{"compound": "PZT 60/40", "space_group": "R3m", "method": "r2SCAN meta-GGA", "remark": "has imaginary modes", "wavenumber of the most imaginary phonon mode [cm⁻¹]": -42, "maximum phonon wavenumber [cm⁻¹]": 820}
{"compound": "BaAsTeO6", "space_group": "P312", "method": "r2SCAN meta-GGA", "remark": "has imaginary modes", "wavenumber of the most imaginary phonon mode [cm⁻¹]": -493}
{"compound": "Al1 Bi1 O3", "space_group": "Pnma", "method": "r2SCAN meta-GGA", "remark": "has imaginary modes", "wavenumber of the most imaginary phonon mode [cm⁻¹]": -50, "maximum phonon wavenumber [cm⁻¹]": 715}
{"compound": "Al1 La3 Mg1 O8 Sr1", "space_group": "Amm2", "method": "r2SCAN meta-GGA", "remark": "has imaginary modes", "wavenumber of the most imaginary phonon mode [cm⁻¹]": -24, "maximum phonon wavenumber [cm⁻¹]": 763, "highest LO phonon frequency at Γ [cm⁻¹]": 751}
{"compound": "Ag4 S4 Si1", "space_group": "C2", "method": "r2SCAN meta-GGA", "remark": "has imaginary modes", "wavenumber of the most imaginary phonon mode [cm⁻¹]": -49, "maximum phonon wavenumber [cm⁻¹]": 515, "highest LO phonon frequency at Γ [cm⁻¹]": 514}
{"compound": "Cu2 Se5 Te2", "space_group": "C2/m", "method": "r²SCAN+rVV10", "remark": "has imaginary modes", "wavenumber of the most imaginary phonon mode [cm⁻¹]": -52}
{"compound": "Mo1 O6 Sr3", "space_group": "C2/m", "method": "r2SCAN meta-GGA", "remark": "has imaginary modes", "wavenumber of the most imaginary phonon mode [cm⁻¹]": -82, "maximum phonon wavenumber [cm⁻¹]": 780}
{"compound": "Mo2 Te6 W1", "space_group": "P3m1", "method": "r²SCAN+rVV10", "remark": "has imaginary modes", "wavenumber of the most imaginary phonon mode [cm⁻¹]": -8, "maximum phonon wavenumber [cm⁻¹]": 293}
{"compound": "Bi1 Cl6 Cs1 Sn1", "space_group": "P312", "method": "r²SCAN+rVV10", "remark": "has imaginary modes", "wavenumber of the most imaginary phonon mode [cm⁻¹]": -48, "maximum phonon wavenumber [cm⁻¹]": 248}
{"compound": "Ba1 Cr1 La2 N4", "space_group": "Cmcm", "method": "r2SCAN meta-GGA", "remark": "has imaginary modes", "wavenumber of the most imaginary phonon mode [cm⁻¹]": -41}
{"compound": "Tl2VF4", "space_group": "I4/mmm", "method": "r²SCAN+U", "remark": "has imaginary modes", "wavenumber of the most imaginary phonon mode [cm⁻¹]": -23, "maximum phonon wavenumber [cm⁻¹]": 509, "highest LO phonon frequency at Γ [cm⁻¹]": 504}
{"compound": "F8 Sn1 Sr2", "space_group": "C2/m", "method": "r2SCAN meta-GGA", "remark": "has imaginary modes", "wavenumber of the most imaginary phonon mode [cm⁻¹]": -32, "maximum phonon wavenumber [cm⁻¹]": 657, "highest LO phonon frequency at Γ [cm⁻¹]": 657}
{"compound": "Ba2 O13 Zr6", "space_group": "C2/m", "method": "r2SCAN meta-GGA", "remark": "has imaginary modes", "wavenumber of the most imaginary phonon mode [cm⁻¹]": -127}
{"compound": "Ba3 Ge2 O8 Sn1", "space_group": "P-3m1", "method": "r2SCAN meta-GGA", "remark": "has imaginary modes", "wavenumber of the most imaginary phonon mode [cm⁻¹]": -106, "maximum phonon wavenumber [cm⁻¹]": 867, "highest LO phonon frequency at Γ [cm⁻¹]": 867}
{"compound": "F6 Sr1 Zn2", "space_group": "C2/m", "method": "r2SCAN meta-GGA", "remark": "has imaginary modes", "wavenumber of the most imaginary phonon mode [cm⁻¹]": -26, "maximum phonon wavenumber [cm⁻¹]": 486, "highest LO phonon frequency at Γ [cm⁻¹]": 486}
{"compound": "Ca1 P1 S4", "space_group": "P-1", "method": "r²SCAN+rVV10", "remark": "has imaginary modes", "wavenumber of the most imaginary phonon mode [cm⁻¹]": -24, "maximum phonon wavenumber [cm⁻¹]": 651, "highest LO phonon frequency at Γ [cm⁻¹]": 651}
{"compound": "hexagonal terbium(III) hydride", "method": "r2SCAN meta-GGA", "remark": "has imaginary modes", "wavenumber of the most imaginary phonon mode [cm⁻¹]": -194}
{"compound": "As1 Ca1 K1", "space_group": "P4/nmm", "method": "r²SCAN+rVV10", "remark": "has imaginary modes", "wavenumber of the most imaginary phonon mode [cm⁻¹]": -13, "maximum phonon wavenumber [cm⁻¹]": 266, "highest LO phonon frequency at Γ [cm⁻¹]": 238}
{"compound": "Ba3(PO4)2", "space_group": "P21/c", "method": "r2SCAN meta-GGA", "remark": "has imaginary modes", "wavenumber of the most imaginary phonon mode [cm⁻¹]": -30, "maximum phonon wavenumber [cm⁻¹]": 1103, "highest LO phonon frequency at Γ [cm⁻¹]": 1099}
{"compound": "Cu1 Na1 S3 Zr1", "space_group": "Cmcm", "method": "r2SCAN meta-GGA", "remark": "has imaginary modes", "wavenumber of the most imaginary phonon mode [cm⁻¹]": -13, "maximum phonon wavenumber [cm⁻¹]": 342, "highest LO phonon frequency at Γ [cm⁻¹]": 341}
{"compound": "SrGaNbO5", "space_group": "C2/c", "method": "r2SCAN meta-GGA", "remark": "has imaginary modes", "wavenumber of the most imaginary phonon mode [cm⁻¹]": -41, "maximum phonon wavenumber [cm⁻¹]": 886}
{"compound": "double perovskite LiSr2ReO6", "space_group": "Fm-3m", "method": "r2SCAN meta-GGA", "remark": "has imaginary modes", "wavenumber of the most imaginary phonon mode [cm⁻¹]": -112, "maximum phonon wavenumber [cm⁻¹]": 852}
{"compound": "Ni1 O2 Rb3", "space_group": "P4_2/mnm", "method": "r²SCAN+rVV10", "remark": "has imaginary modes", "wavenumber of the most imaginary phonon mode [cm⁻¹]": -17, "maximum phonon wavenumber [cm⁻¹]": 711, "highest LO phonon frequency at Γ [cm⁻¹]": 707}
{"compound": "Ruddlesden-Popper Sr2HfO4", "method": "r2SCAN meta-GGA", "remark": "has imaginary modes", "wavenumber of the most imaginary phonon mode [cm⁻¹]": -116, "maximum phonon wavenumber [cm⁻¹]": 867, "highest LO phonon frequency at Γ [cm⁻¹]": 735}
{"compound": "molybdic oxide", "space_group": "Cmcm", "method": "r2SCAN meta-GGA", "remark": "has imaginary modes", "wavenumber of the most imaginary phonon mode [cm⁻¹]": -64, "maximum phonon wavenumber [cm⁻¹]": 1044, "highest LO phonon frequency at Γ [cm⁻¹]": 996}
{"compound": "Al1 Bi1 Ge1 O5", "space_group": "C2/c", "method": "r2SCAN meta-GGA", "remark": "has imaginary modes", "wavenumber of the most imaginary phonon mode [cm⁻¹]": -29, "maximum phonon wavenumber [cm⁻¹]": 839, "highest LO phonon frequency at Γ [cm⁻¹]": 835}
{"compound": "F3 In1 Mn1", "space_group": "Ama2", "method": "r²SCAN+U", "remark": "has imaginary modes", "wavenumber of the most imaginary phonon mode [cm⁻¹]": -28, "maximum phonon wavenumber [cm⁻¹]": 484, "highest LO phonon frequency at Γ [cm⁻¹]": 475}
{"compound": "La2TeO6", "space_group": "P321", "method": "r2SCAN meta-GGA", "remark": "has imaginary modes", "wavenumber of the most imaginary phonon mode [cm⁻¹]": -38, "maximum phonon wavenumber [cm⁻¹]": 729, "highest LO phonon frequency at Γ [cm⁻¹]": 726}
{"compound": "YAg2F6", "space_group": "C2/m", "method": "r2SCAN meta-GGA", "remark": "has imaginary modes", "wavenumber of the most imaginary phonon mode [cm⁻¹]": -31, "maximum phonon wavenumber [cm⁻¹]": 446}
{"compound": "F6 Fe1", "space_group": "C2/c", "method": "r²SCAN+U+rVV10", "remark": "has imaginary modes", "wavenumber of the most imaginary phonon mode [cm⁻¹]": -54, "maximum phonon wavenumber [cm⁻¹]": 1037}
{"compound": "Ag3 F8 Hf1", "space_group": "Pm-3m", "method": "r2SCAN meta-GGA", "remark": "has imaginary modes", "wavenumber of the most imaginary phonon mode [cm⁻¹]": -207}
{"compound": "Ca1 O8 V4", "space_group": "C2/m", "method": "r²SCAN+U", "remark": "has imaginary modes", "wavenumber of the most imaginary phonon mode [cm⁻¹]": -136, "maximum phonon wavenumber [cm⁻¹]": 715, "highest LO phonon frequency at Γ [cm⁻¹]": 715}